When an aluminum vacancy complexed with zirconium on the aluminum site in 2H-aluminium nitride (charge 0, spin 1, about Cs symmetry, nucleus: N with 2 Al at 1.81 Å and 1 Zr at 1.95 Å, 3.31 Å from the atom with the most spin) is calculated with DD-PBE0 on HSE06 geometries, the isotropic ¹⁴N hyperfine coupling a is 2.44 MHz, the axial ¹⁴N hyperfine coupling b (A∥ = a + 2b) is 0.96 MHz, the quadrupole coupling eQVzz/h of ¹⁴N is -1.30 MHz and the net spin on the atom (in its Voronoi cell) is 0.041 electrons.